DFT results

compound & case & theory & remark & surface stress component parallel to the 4.93 Å lattice vector (positive = tensile) [N/m] & transverse surface stress (90° to the 4.93 Å cell axis, tensile > 0) [N/m] & absolute off-diagonal component of the surface stress tensor, with one axis along the 4.93 Å cell edge [N/m] \\
\hline
vacuum-separated ZrO2 (110) slab containing 8 cation planes and constructed from the non-centrosymmetric orthorhombic structure (space group Pca2_1) & clean slab at -3% equibiaxial strain, polar axis along [001] & r2SCAN+rVV10 & not checked against measurements; it may have no barrier to the lower form; only metastable & -3.96 & 7.24 & 0.51 \\